HSE06 run on lanthanum zirconate (space group Fd-3m) finished: theoretical direct band gap = 5.60 eV, theoretical energy gap including spin-orbit interaction = 5.57 eV